First-principles data

## SiO2(101) (α-cristobalite, 4.9 single silanols/nm²), band of the Si-O stretch of O bonded to Hf and Si (mixed with the Hf-O stretch of O bonded to Hf and Si; one mode per cell) at the reacting site after the step O-HfI3* + H → O-HfI2* + HI (earlier: HfI4 binds at O-H and loses I as HI), 1.6 nm² surface cell
GGA-PBEsol results
remark: the product may have lower forms
average length of the bonds undergoing the stretching vibration: 1.622 angstrom